Calculated properties

| crystal | case | theory | remark | reaction energy for uptake of the ligand [eV] |
|---|---|---|---|---|
| fluorinated α-Al<sub>2</sub>O<sub>3</sub>(0001) with 10.2 F/nm² | reaction Al(HCOO)* + F* + HCOOH(g) → Al(HCOO)2* + HF(g) at a top Al atom (originally bonded to 3 F and 3 O), rebuilt surface structure, A<sub>cell</sub> = 1.37 nm² | HSE06-D3(BJ)//r2SCAN+rVV10 | not checked against measurements; the starting site has a lower form; the surface has many rebuilt forms, and lower ones may exist | -0.67 |
| am-HfO<sub>2</sub> with 6.7 F per nm² of surface | reaction Hf(C2H5)2* + F* + Zn(C2H5)2(g) → Hf(C2H5)3* + ZnF(C2H5)(g) at a top Hf atom (originally bonded to 5 F and 1 O), surface unit cell of 1.19 nm² | ωB97M-V//r2SCAN+rVV10 | not checked against measurements; a state may be metastable; one patch of a glass that a learned potential made; the surface is metastable, as it has a lower form | 1.51 |
| fluorinated β-Ga<sub>2</sub>O<sub>3</sub>(010) with 11.6×10¹⁴ F/cm² | reaction Ga(NH3)* + NH3(g) → Ga(NH3)2* at a top Ga atom (originally bonded to 3 F and 2 O), surface unit cell of 1.37 nm² | rev-vdW-DF2//r2SCAN+rVV10 | not checked against measurements; a state may be metastable; the surface is metastable, as it has a lower form | -0.23 |
| NiCl<sub>2</sub>(10-14) surface | reaction Ni* + Cl* + HCOOH(g) → Ni(HCOO)* + HCl(g) at a top Ni atom (originally bonded to 5 Cl), surface unit cell of 1.44 nm² | HSE06-D3(BJ)//r2SCAN+rVV10 | not checked against measurements | 0.52 |